Calculated properties

Task: estimate the r2SCAN+rVV10 result for B3-type ZnO:Ti with cation-site occupancies of 4.17% Ti and 4.17% compensating vacancies (zero stress, one Zn44Ti2O48 special quasirandom structure (SQS)) (remark: not checked against measurements).
Answer: ΔE relative to wurtzite 19.7 meV per formula unit

Task: estimate the harmonic transition-state theory on RPBE//rev-vdW-DF2 result for the reaction Ru(PhEt)(chd)* → Ru(chd)* + PhEt* on Ru(10-15) precovered with 1.2 PhEt per nm² (1.69 nm² cell, PhEt: ethylbenzene, chd: 1,3-cyclohexadiene) (remark: an adsorbate's ring lies on the surface, and has nearly left its metal; the saddle has no imaginary mode on a rigid slab; may be too fast, as any rise to the separated fragments isn't counted).
Answer: log10 of the forward rate coefficient in s⁻¹ at 200 °C 11.7, log10 of the forward rate coefficient in s⁻¹ at 300 °C 11.9 and log10 of the forward rate coefficient in s⁻¹ at 400 °C 12.1

Task: estimate the r²SCAN result for H_i–C_As in aluminium arsenide (charge 0, C3v symmetry, local vibrational mode: the 9th highest of 9, 2-fold degenerate, in a phonon gap) (remark: its lab check passed, but had no case like this).
Answer: deuterium isotopic shift Δν in the harmonic approximation (D substituted for the defect H) -3.6 cm^-1, ratio of harmonic wavenumbers before and after replacing the H atom in the defect with deuterium 1.015 and harmonic vibrational frequency shift on substituting ¹³C for the defect's ¹²C -1.1 cm^-1

Task: estimate the harmonic transition-state theory on RPBE//rev-vdW-DF2 result for the elementary step Ni(CO)* → CO* + Ni* on an Al/Ni-terminated NiAl(110) slab carrying 4.3 preadsorbed Al(CH3) per nm² (periodic surface cell of 0.94 square nanometres) (remark: the barrier may be too high, as the path starts above the reactants' lowest state).
Answer: log10 of the forward rate coefficient in s⁻¹ at 200 °C -7.0, log10 of the forward rate coefficient in s⁻¹ at 300 °C -3.5, log10 of the forward rate coefficient in s⁻¹ at 400 °C -1.1 and log10 of the backward rate constant in site⁻¹ s⁻¹ at 300 °C and unit coverages 1.5

Task: estimate the r²SCAN result for an In atom (bonded to 5 O and 1 H; to 5 O without the defect; 2.18 Å from the defect) at interstitial H (charge -1; as H on metal; nearest metals Zn at 1.6 Å, In at 2.2 Å, Zn at 2.4 Å, Zn at 3.1 Å and In at 3.3 Å) in a-In-Zn-O (cation ratio In:Zn = 1:2) (remark: such values missed their lab check, which had only other elements; a learned potential made the glass; usually not the lowest form at this charge).
Answer: ¹¹⁵In nuclear quadrupole coupling constant (C_Q) 311 MHz and EFG asymmetry parameter η 0.69

Q: What does r2SCAN with a full core hole give for an O atom (of a hydroxyl; neighbours In at 2.23 Å (which has 6 O), In at 2.26 Å (5 O); H at 0.971 Å; 0.97 Å from the defect) at interstitial H (charge +1; as a hydroxyl; nearest metals In at 2.6 Å, In at 2.6 Å, In at 2.8 Å, Ga at 2.8 Å and Ga at 3.0 Å) in a-In-Ga-O (cation ratio In:Ga = 2:1) (remark: such values missed their lab check; a learned potential made the glass)?
A: The O K-edge onset energy relative to that of the same atom in the defect-free cell is 1.99 eV and the O K-edge absorption centroid shift relative to the same atom without the defect is 0.56 eV.

Q: What does LAK on r2SCAN geometries give for a Ga atom (bonded to 4 O; 3.39 Å from the defect) at interstitial H (charge -1; as a hydroxyl; nearest metals Zn at 2.4 Å, In at 2.7 Å, In at 2.8 Å, In at 2.8 Å and Ga at 3.4 Å) in amorphous InGaZnO_x (In/Ga/Zn molar ratio 4/2/3) (remark: such values missed their lab check; a learned potential made the glass; it may ionize in a larger cell; metals trap two of the electrons, and in HSE06 such forms are almost never as stable as charge +1; includes a lasting rearrangement of the glass)?
A: The NQCC C_Q for Ga-71 is -14.1 MHz.

Q: What does r2SCAN+rVV10 give for a C atom (bonded to 3 H and Si; one of 3 alike) of intact adsorbed SiMe3F on hydroxylated monoclinic HfO2(-111), with 2.3 terminal OH and 2.3 bridging OH per nm² (coverage 0.76 per nm²) (remark: at best metastable, as a reacted form is lower)?
A: The internuclear distance of the carbon-hydrogen bond is 1.09 Å, the internuclear distance of the carbon-silicon bond is 1.85 Å and the height h above the top non-H atom of the adsorbate-free slab is 3.3 Å.